Formula & Symmetry & Functional & Result \\
\hline
Na2CeMgTe4 & P2/m & r²SCAN+rVV10 & me* (DOS) 37 m_0; CB effective density of states at 300 K 5.7e+21 cm^-3; energy separation between the two lowest conduction bands 0.00 eV; hole effective mass 1.6 m_0; mh* (DOS) 4.1 m_0; VB effective density of states at 300 K 2.1e+20 cm^-3 \\
Ac2Au4ZnSi3 & P-4m2 & r2SCAN & DOS at the Fermi level (SOC included) 0.37 per eV per atom \\
La2ScNiIr2Sn3 & Amm2 & r2SCAN & average volume per atom 21 Å3/atom \\
Rh2As & Pnma & r2SCAN & As-site Vzz -5.24 ×10²¹ V/m²; As-site field-gradient asymmetry parameter 0.18; magnitude of the As quadrupole coupling constant 39.4 MHz; highest As NQR frequency 19.8 MHz \\
BaVF7 & P21/m & r2SCAN & single-crystal elastic constant C44 18.9 GPa; single-crystal elastic constant C55 30.5 GPa; single-crystal elastic constant C66 19.9 GPa; single-crystal elastic constant C15 1.0 GPa; single-crystal elastic constant C25 -5.8 GPa; single-crystal elastic constant C35 10.3 GPa \\
CaMnSbO6 & P-31c & r2SCAN & average spin moment per Mn atom including induced moments 1.99 μB \\
Na4PmTb3Te8 & R-3m & r²SCAN+rVV10 shifted to the HSE06 gap & long-wavelength index of refraction 2.64; electronic part of the relative permittivity (εel) 6.97; optical constant n at 589 nm 3.01; long-wavelength birefringence 0.179; Δn(589 nm) 0.337; lowest photon energy with direct absorption coefficient α_dir ≥ 1 μm⁻¹ 2.77 eV \\
CaCd2P2 & P-3m1 & r2SCAN & mh (∥ ab) 0.45 m_0; hole mass parallel to the c-axis 0.58 m_0 \\